Q: What does r2SCAN+rVV10 give for cerium-doped Hf₀.₅Zr₀.₅O₂, monoclinic P21/c polymorph, 6.25% cation-site doping (epitaxially strained to the (001) plane of the polar phase at +1% biaxial strain, in its own lowest-energy orientation, single Hf₁₅Zr₁₅Ce₂O₆₄ SQS)?
A: The β angle is 98.8 °, the unit-cell volume per cation site is 35.27 Å3 and the σ_∥ (mean in-plane stress, tensile positive) is 3.2 GPa.